Calculated properties

Formula & Case & Functional & Remark & Result \\
\hline
the gas-phase dissociative ionization e⁻ + MoCp2F → MoCpF⁺ + Cp + 2 e⁻ & - & PBE0-D3(BJ)//ωB97X-D3(BJ) & not checked against measurements & thermodynamic threshold energy at 0 K 9.87 eV \\
unpassivated silicon (100) in the p(2×2) tilted-dimer structure & C atom (bonded to 3 H and C; C-C 1.51 Å) of intact adsorbed AlEt3, coverage 0.85 per nm² & HSE06 ΔSCF on r2SCAN+rVV10 geometries & not checked against measurements; at best metastable, as a reacted form is lower & EB(C 1s) − EB(C 1s of C bonded to 3 H and C in gaseous AlEt3) -1.03 eV \\
transfer of one iodine atom from adsorbed Mo(NH2)I2 to the Mo/N-terminated β-Mo2N(001) surface to leave adsorbed Mo(NH2)I & - & rev-vdW-DF2 & the program warned about an electronic state & length of the breaking Mo-I bond in the transition state 4.16 angstrom; magnitude of the TS imaginary frequency with the slab atoms held fixed 32 1/cm; q_Bader(ads) at the TS -0.69 e; zero-point energy correction to the forward activation energy -0.01 eV \\
gas-phase reaction Sn(iPr-amd)2 + H2O → Sn(OH)(iPr-amd) + HiPr-amd & iPr-amd: N,N'-diisopropylacetamidinato & ωB97M(2)//ωB97M-V & not checked against measurements; the saddle lies below the separated products; the reactants first form a complex; the barrier from the reactants' complex may be much higher & one-step barrier height in enthalpy at 298 K with respect to the free reactants -1.5 kJ/mol \\
InEt3 adsorbed on bare wurtzite ZnO(10-10) & coverage 0.75 per nm², reacted: split into InC4H10 (on O) and C2H5 (on Zn), 1 In-C bond opened & rev-vdW-DF2//r2SCAN+rVV10 & not checked against measurements; other products may be lower & reactive chemisorption energy, gas-phase reference (negative = exothermic) -2.02 eV \\
the reaction cyclo[CCHCH(O)CHCHCH]* + O* → cyclo[CCCH(O)CHCHCH]* + OH* on Rh(211) & - & r2SCAN+rVV10//rev-vdW-DF2 & the same calculation in rev-vdW-DF2 missed its lab check; the slab's lower magnetic state isn't used & transition-state energy relative to the separately adsorbed reactants 1.35 eV \\
elementary step CH2C(O)CHNCH2O* + O* → CH2C(O)CHNCHO* + OH* on Cu(111) & - & RPBE//rev-vdW-DF2 & - & transition-state energy relative to the separately adsorbed reactants 0.88 eV \\
(111)-oriented TiN with O on every N site of the next growth layer and H attached to one of every three such O atoms & O atom (in OH; bonded to H, and to Ti of the surface; one of 2 alike) of reacted H2O2 (split into 2 × OH (on Ti)), coverage 1.08 per nm² & RPBE ΔSCF on r2SCAN+rVV10 geometries & its lab check passed, but had no case like this; an idealized termination; other products may be lower & EB(O 1s) (EF = 0, calibrated to one experimental line) 531.65 eV \\
1L-SnS (SnS-type) & at +2% biaxial strain, relaxed from a polar start & LDA & not checked against measurements & valence band maximum with respect to the top-surface vacuum level -4.756 eV; conduction band edge with respect to the vacuum level above the slab -3.506 eV \\
wurtzite AlN & As atom occupying a N lattice site, charge +3, spin 1/2, about C1 symmetry, nucleus: Al with 3 N at 1.82 to 1.85 Å and 1 As at 2.51 Å, 2.51 Å from the atom with the most spin & DD-PBE0 on HSE06 geometries & the isotropic part lacks core polarization & ²⁷Al isotropic hyperfine coupling constant -3.04 MHz; axial part b of the aluminum-27 hyperfine interaction (A∥ = A_iso + 2b) 6.43 MHz \\
perovskite GdScO3 & (001) film at +3% biaxial strain, space group Cc, pseudocubic axes a ≤ b & r2SCAN+rVV10 & not checked against measurements & avg. Sc polar shift ∥ a 0.142 angstrom; mean Sc polar displacement along the b axis 0.142 angstrom; mean Sc polar displacement ⟨uc⟩ 0.117 angstrom; polarization P from ionic displacements and formal charges 62.0 μC/cm² \\
the aqueous cleavage of the Ge-Si bond of GeH(SiH3)F-SiH3 (a cluster model of SiGe) by HF2⁻ & 3 further explicit waters, etchant at 1 mol/L, associative path & ωB97M-V/SMD//B3LYP-D4 & this method missed its lab check & ΔE_elec of the reactant complex vs. separated reactants -33.9 kJ/mol; electronic energy of the Ge–F bond-forming first transition state with respect to the separated reactants -18.1 kJ/mol; electronic energy of INT1 (adduct) relative to the isolated reactants -43.1 kJ/mol; E_elec rel. to isolated reactants (2nd intermediate, bond broken, new group on centre) 88.8 kJ/mol; electronic energy of the third transition state relative to the separated reactants (Ge-F forms and 2 H transfers) 90.5 kJ/mol; product complex (PC) electronic energy relative to infinitely separated reactants -67.7 kJ/mol \\